DFT results

Formula  Space group  System  Method  Remark  Result  experiment
orthorhombic WReSe4  Pmmn, no. 59  sheet, 1L nanosheet  optB86b-vdW  -  work function 4.43 eV  -
trigonal Hf10Ga6C  P-31m, no. 162  (11-20)-oriented surface, 7.9 Å thick  HISS  -  theoretical band gap 0.00 eV  -
monoclinic Ga2SSe2  Cm, no. 8  neutral S vacancy defect, 30 atoms/cell  HSE  doubtful  theoretical widest gap near the Fermi level 0.693 eV  -
beta-MoB  Cmcm  (100) surface, 6.3 Å film  GGA-PBEsol  -  work function 4.47 eV  -
rhombohedral As2SSe2  R-3m, no. 166  neutral As antisite on the S site, 35 atoms/cell  LDA  -  theoretical gap between filled and empty levels 0.000 eV  -
ThPt2B2C  I4/mmm  (100) surface, 7.6 Å film  r2SCAN+SOC  -  work function 4.44 eV  -
tetragonal ScGa3Al2N6  P-4m2, no. 115  Ga-site Ge (site 1 of 2), sublattice concentration 1/12  HSE  -  theoretical widest gap near the Fermi level 3.298 eV; theoretical gap between filled and empty levels 0.000 eV  -
monoclinic Ta2W3Mo2  C2/m, no. 12  -  PET-OMat-S (machine-learned potential)  -  formation energy -0.10 eV per atom  -
monoclinic Cu4GaGe  C2/m, no. 12  neutral Ga antisite on the Cu site (next to 7 Cu, 4 Ga and 1 Ge), 24 atoms/cell  r2SCAN+D3(BJ)-ATM+SOC  -  density of states within about 0.4 eV of the Fermi level 0.214 states/eV per atom  -
B1 ZrC  -  Zr-site Cd, Cd doping level: 25%  LDA  -  density of states within about 0.4 eV of the Fermi level 0.332 states/eV per atom  -
hexagonal MgLaSn  P63/mmc, no. 194  neutral C interstitial defect, 36 atoms/cell  r2SCAN+D3(BJ)  -  density of states within about 0.4 eV of the Fermi level 0.457 states/eV per atom  -
MnBiSe2Br  -  (001) film, about 13 Å thick  PBEsol+DMFT  not the ground state  largest lasting moment of a d shell in the paramagnet 4.798 μB; largest instantaneous moment of a d shell 4.819 μB  -
NdTeCl  -  (001) film, thickness ≈ 8 Å  HSE  doubtful: this k-mesh is coarse for a metal  ionization energy 6.41 eV  -
monoclinic LiInP2O7  P21, no. 4  neutral O vacancy defect (site 2 of 7), pure-element reservoirs, 44-atom supercell  HSE  -  formation energy 4.47 eV  -
hexagonal Mg3Y3CuZnAl  P-6, no. 174  neutral Y vacancy defect, 27 atoms/cell  r²SCAN  -  density of states within about 0.4 eV of the Fermi level 0.699 states/eV per atom  -
Cs2KNiF6  Fm-3m  Sr substituting for Cs, 1 in 8  GGA-PBEsol  -  substitution energy -3.41 eV  -
hexagonal NaBC  P63/mmc, no. 194  (11-20)-oriented surface, 7.0 Å thick  HISS  -  theoretical smallest direct gap 2.069 eV  -
tetragonal RbMoPO5Cl  P4/nmm, no. 129  (1 0 0)-oriented surface, 12.9 Å thick  HSE  -  electron affinity 4.07 eV  -
rhombohedral Mn2Fe4Ni  R-3m, no. 166  (10-11)-oriented surface, 10.5 Å thick  GGA-PBEsol  doubtful  density of states within about 0.2 eV of the Fermi level 1.333 states/eV per atom; spin polarisation near the Fermi level -4.52 %; largest spin moment on one atom 2.947 μB  -
orthorhombic Rh2Ni  Pmmn, no. 59  -  HSE03  -  density of states within about 0.2 eV of the Fermi level 0.761 states/eV per atom; spin polarisation near the Fermi level -21.74 %; largest spin moment on one atom 1.151 μB  -
tetragonal SrZnBiSb  I4/mmm, no. 139  (1 0 0)-oriented surface, 9.0 Å thick  r²SCAN  -  mean distance to the nearest neighbour 2.935 Å; distance between the film's outermost nuclei 7.832 Å; shortest distance between two atoms 2.612 Å  -
KNa2AsS4  I-42m  neutral As vacancy, 32-atom cell  AM05  -  net spin moment of the cell 1 μB; largest spin moment on one atom 0.108 μB  -
monoclinic Mg2Pb5S5Se2  Cm, no. 8  -  HSE  -  lattice constant a 7.097 Å; lattice constant b 4.097 Å; lattice constant c 23.93 Å  -
tetragonal Ti2Ru3Ga  P4/mmm, no. 123  (1 1 0)-oriented surface, 8.6 Å thick  r²SCAN  -  work function 4.60 eV  -
monoclinic KAuCl4  P21/c, no. 14  (0 0 1)-oriented surface, 12.0 Å thick  HSE03  -  theoretical smallest direct gap 2.565 eV  -
hexagonal CsZnAs  P63/mmc, no. 194  neutral Zn antisite on the As site, pure-element reservoirs, 24-atom supercell  BLYP  doubtful  formation energy 2.28 eV  -
cubic WSTe  F-43m, no. 216  (0 0 1)-oriented surface, 15.2 Å thick  GGA-PBEsol  -  surface energy 0.58 J/m²  -
Er  P63/mmc  (0001) surface, 8.6 Å film  GGA-PBEsol  doubtful  density of states within about 0.2 eV of the Fermi level 8.487 states/eV per atom; spin polarisation near the Fermi level -88.08 %; largest spin moment on one atom 2.225 μB  -
PtV2Te6  -  Te-site As (next to 1 Pt and 2 V) in a sheet, sublattice concentration 1/18  r²SCAN  doubtful  net spin moment of the cell 8.688 μB  -
rhombohedral Al4C3  R-3m, no. 166  -  MGGAC  -  theoretical widest gap near the Fermi level 2.072 eV; theoretical gap between filled and empty levels 2.072 eV  band gap = 3.0 eV (approximate value)
hexagonal ScZrSnC  P-6m2, no. 187  C-site N, sublattice concentration 1/8  LDA  -  density of states within about 0.4 eV of the Fermi level 0.345 states/eV per atom  -
orthorhombic RbKAuP  Amm2, no. 38  P-site Ge (6-fold site), sublattice concentration 1/8  HSE  -  theoretical widest gap near the Fermi level 0.876 eV; theoretical gap between filled and empty levels 0.876 eV; net spin moment of the cell 1 μB; largest spin moment on one atom 0.237 μB  -